Calculated properties

Compound, Symmetry, Case, Method, Remark, Result
c-indium(III) oxide, -, "aluminum–molybdenum defect pair (Al_In–Mo_In), charge +1, spin 1, on the In site with 6 O at a mean 2.18 Å and the In site with 6 O at a mean 2.19 Å, about C1 symmetry, nucleus: In with 6 O at 2.11 to 2.28 Å, 3.37 Å from the atom with the most spin", hybrid DFT (HSE06), the isotropic part lacks core polarization, ¹¹⁵In isotropic hyperfine constant 69.7 MHz; anisotropic ¹¹⁵In hyperfine interaction constant b (A∥ = a + 2b) 1.14 MHz
4H-SiC, P63mc, "Re on Si's site, 4H polytype, charge +2, spin 1/2, on the quasi-cubic site of Si, about C1 symmetry, nucleus: Si with 4 C at 1.87 to 1.92 Å, 3.17 Å from the atom with the most spin", r2SCAN on HSE06 geometries, -, atomic spin population (Voronoi partitioning) 0.027 electrons
gaseous VO(NH2), -, name: amidooxovanadium, binary-encounter-Bethe (BEB) theory on G0W0 levels//ωB97X-D3(BJ), not checked against measurements, Maxwellian electron-impact ionization rate coefficient at Te = 2 eV 4e-16 m³/s; Maxwellian electron-impact ionization rate coefficient at Te = 3 eV 2.7e-15 m³/s; Maxwellian electron-impact ionization rate coefficient at Te = 5 eV 1.5e-14 m³/s; Maxwellian electron-impact ionization rate coefficient at Te = 10 eV 6.7e-14 m³/s
diffusion of the Si vacancy along the coincidence interface of B20 CoSi(001) with bcc Ta(110), -, "matched at 6:15 surface cells, rotated by 1°, Ta strained by 2.7% and -3.2%", DFT-PBEsol, the same calculation in r2SCAN missed its lab check; an idealized interface; not relaxed in its magnetic state; the interface was relaxed in a higher electronic state, segregation energy referenced to the identical defect in bulk CoSi (negative values favor segregation) -1.53 eV